First-principles data

Li4HF3 [Pm-3m] was studied in TM, where its me* equals 1.26 mₑ.

HfTiVN3 [P3m1] (+1.6% biaxial strain in the (0001) plane) was studied in PBEsol+DMFT, where its largest screened d-shell local moment in the paramagnetic phase equals 1.716 Bohr magnetons and its maximum equal-time d-shell moment equals 2.316 Bohr magnetons.

Sr2ZrAlO6 [Fm-3m] was studied in MACE-MPA-0 (machine-learned potential), where its wavenumber of the lowest-lying optical phonon at the Brillouin zone centre (negative if imaginary) equals -46.18 cm⁻¹.

RbSnSb [R3m] was studied in PET-MAD-S 1.6 (machine-learned potential), where its second-order elastic constant C44 equals 16.88 GPa, its Poisson's ratio from the Hill-averaged bulk and shear moduli equals 0.220, its longitudinal sound velocity vl (polycrystalline) equals 3.128 km/s, its transverse acoustic velocity vT in polycrystalline form equals 1.874 km/s and its elastic-constant Debye temperature TD equals 182.0 K.

InMnVH6 [P312] was studied in GGA-PBEsol, where its formation energy from the elements equals 0.12 eV atom⁻¹.

La2InGe [Amm2] was studied in mBEEF (remark: doubtful: it includes the strain energy of another functional's geometry), where its formation energy from the elements equals -0.73 eV atom⁻¹.

Within GGA-PBEsol, Mg2ZnO3 [I4/mmm] (pressurized to 16 GPa) is found to have a mean atomic volume of 8.8 A^3/atom.

Within PET-OMat-S (machine-learned potential), RhNi7 [Fm-3m] is found to have a longitudinal sound velocity vl (polycrystalline) of 5.885 km/s, a transverse acoustic velocity vT in polycrystalline form of 3.173 km/s and an elastic-constant Debye temperature TD of 470.2 K.

Within HSE, MgAl3 [I4/mmm] (in the unit cell of VAl3) is found to have a calculated bandgap energy of 0.00 eV.

Within HSE, GaVO4 [Cmcm] (on the lattice of AlVO4) is found to have a calculated bandgap energy of 4.84 eV.

Within GFN1-xTB (tight binding), GaN (strained +6.75% in shear between [11-20] and [1-100]) is found to have a total energy per atom referenced to zero strain of 10.16 meV/atom and a τ_shear of 3.698 GPa.

PtAg3 [P4/mmm] was studied in r²SCAN, where its calculated bandgap energy equals 0.00 eV.